Simulation summary

Compound; Space group; Theory; Result
In2SbP; P-4m2; DFT-PBEsol; "arithmetic mean of the Voigt and Reuss shear moduli 24.31 GPa; VRH Young's modulus 63.17 GPa; C11 89.94 GPa; C12 26.23 GPa; C13 41.09 GPa; C33 75.10 GPa"
BaCuAs; P63/mmc; PET-OMAD-S (machine-learned potential); "arithmetic mean of the Voigt and Reuss shear moduli 33.79 GPa; VRH Young's modulus 83.91 GPa; C11 112.5 GPa; C12 31.54 GPa; C13 32.18 GPa; C33 77.21 GPa"
monoclinic Ba₂CaPbSe₄; P2/m; PET-OMat-S (machine-learned potential); "arithmetic mean of the Voigt and Reuss shear moduli 23.30 GPa; VRH Young's modulus 58.60 GPa; Poisson's ratio (Hill) 0.258; longitudinal sound speed in the polycrystalline material 3.663 km/s; transverse elastic wave velocity in the polycrystal 2.093 km/s; θD^el 216.6 K"
monoclinic FeCo₃Pd₂; P2/m; PET-OMat-S (machine-learned potential); "arithmetic mean of the Voigt and Reuss shear moduli 51.50 GPa; VRH Young's modulus 138.5 GPa; Poisson's ratio (Hill) 0.345; longitudinal sound speed in the polycrystalline material 4.731 km/s; transverse elastic wave velocity in the polycrystal 2.302 km/s; θD^el 330.2 K"